Simulation summary

## RuF₅* → RuF₄* + F* on Ru(0001) with 11.8 × 10¹⁴ F atoms/cm² present beforehand, 1.02 nm² cell
RPBE//rev-vdW-DF2 results
remark: an adsorbed state may be short-lived; the barrier may be too high, as the path starts above the reactants' lowest state; the reactant is unbound in this method, so this means little
forward activation barrier from the adsorbed reactant: 0.49 eV